DFT results

Compound, Symmetry, Functional, Remark, Result, lab value
Yb2AlTaO6, "P21/c, #14", HSE06, -, atomic volume 11.3 A^3/atom, -
Ca3MoO6, "R-3, #148", r²SCANh, -, atomic volume 13.7 A^3/atom, -
NaGeBr3, "Cmc21, #36", r²SCAN+rVV10, -, total magnetic moment per atom 0.00 μ_B/atom, -
cotunnite-type PbF2, -, r²SCAN, -, volumetric mass density 8.62 g/cm^3; energy above the lowest-energy combination of other phases 76 meV per atom; E_coh 4.01 eV/atom, "density 8.24 g/cm³ (α, orthorhombic), cohesive energy 244.2 kcal/mol (PbCl2 type)"
EuBiThO5, "P4/nmm, #129", r²SCAN+rVV10, the magnetic order is undecided, largest atom-resolved magnetic moment 5.94 μ_B; magnetic polarization J 0.57 T; abs(P(EF)) 85 %; energy gain of the FM state over the most stable alternative spin configuration 1 meV per magnetic atom, -
Li4MgP2, "R-3m, #166", r²SCAN, -, atomic volume 14.9 A^3/atom, -
GeI, P-3m1, r²SCAN+rVV10, -, total magnetic moment per atom 0.00 μ_B/atom, -
WO2, "P42/mnm, #136", r²SCAN+U, -, largest atom-resolved magnetic moment 1.01 μ_B; magnetic polarization J 0.67 T; abs(P(EF)) 100 %; energy gain of the FM state over the most stable alternative spin configuration 19 meV per magnetic atom, -
double perovskite Ba2LuNbO6, -, an optimally tuned hybrid with spin-orbit coupling, -, calculated VBM–CBM gap 5.12 eV, -
K6Ni5Mn6O23, P-1, r²SCAN+U, -, atomic volume 12.6 A^3/atom, -
Hg2SO4, "P2/c, #13", PBE, -, total magnetic moment per atom 0.00 μ_B/atom, -
TiCoGe, "P-62m, #189", r²SCAN, -, incompressibility 168 GPa, -